Within LDA, Ca2BiNbO6 (space group #12) is found to have a hole effective mass (harmonic mean over directions) of 0.550 m_0.
Cs2AgRhH6 (space group #164) was studied in WC, where its average volume per atom equals 17 Å³ per atom.
Within HSE06, ordered Cd0.2Zn0.8S0.4Te0.6 (space group #160) (+1.6% (10-10) biaxial strain) is found to have a calculated E_g (direct) of 1.174 eV, an energy difference ΔE with respect to the unstrained lattice of 3.972 meV per atom and a mean biaxial stress (tension positive) of 1.487 GPa.
SbF3 (space group #63) was studied in HSE06+D3, where its lowest optical phonon frequency at Γ (imaginary shown as negative) equals -170.7 cm^-1.
Within HSE06, Ga2B2AsBi3 (space group #5) is found to have an average volume per atom of 23 Å³ per atom.
Within r2SCAN0, Ga2SiSe (space group I-42d) (+1% biaxial strain in the (100) plane, other dimensions held) is found to have a calculated band gap of 2.5 eV.
When unstrained LaO (NaCl type, Fm-3m) is measured, the resistivity is 270 μΩ cm (300 K). rock-salt LaO (space group #225) (+1.5% (001) biaxial strain) was studied in r²SCAN (remark: doubtful), where its room-temperature resistivity equals 43 uOhm cm.
CaCu2Se2 (space group #164) was studied in LDA (remark: without LO-TO splitting), where its highest optical phonon frequency at Γ equals 225 cm^-1.